formula & symmetry & case & method & result \\
\hline
magnesium boronitride & P63/mmc & - & PBEsol & lowest ω_opt(Γ) (< 0 if imaginary) 48.26 cm-1; mean clamped-ion dielectric constant 4.226; orientationally averaged refractive index in the long-wavelength limit 2.056 \\
Hf2N2Se & Immm & - & PBEsol & atomic volume 17 Å3/atom \\
Al4NAs3 & Amm2 & +2% (010) biaxial strain & r2SCAN & atomic volume 20 Å3/atom \\
Mg3CdS4 & P-4m2 & - & SG4 & calculated smallest direct gap 2.546 eV \\
MgHg4SSeTe3 & Cm & - & r2SCAN & calculated bandgap 0.0 eV \\
Ir2Co4AlGa5 & I4/mmm & - & HSE03 & mean density of states in a window of roughly ±0.4 eV centred on E_F 0.320 states/eV per atom; spin polarization near E_F -32.44 %; largest on-site spin moment 1.306 μB \\
MgCd2ZnSe4 & Pm & at 2 gigapascals & optB88-vdW & atomic volume 26 Å3/atom \\
MgNaAgSnS4 & I-4 & - & PBEsol & lowest ω_opt(Γ) (< 0 if imaginary) 47.91 cm-1; mean clamped-ion dielectric constant 5.644; orientationally averaged refractive index in the long-wavelength limit 2.376 \\